An O atom (bonded to 2 In and 1 Ga; 3.42 Å from the defect) at an O vacancy holding one H (charge -1; as H on metal; the missing O was bonded to 2 In, 1 Ga and 1 Zn; nearest metals Ga at 1.7 Å, Zn at 2.6 Å, In at 2.6 Å, In at 3.0 Å and Zn at 3.4 Å) in a-InGaZnO4 (low density, 4.75 g/cc) was studied in HSE06 on r²SCAN geometries (remark: such values missed their lab check; a learned potential made the glass; it may ionize in a larger cell; metals trap two of the electrons, and in HSE06 such forms are almost never as stable as charge +1; includes a lasting rearrangement of the glass), where its quadrupole coupling C_Q of ¹⁷O equals 5.44 MHz.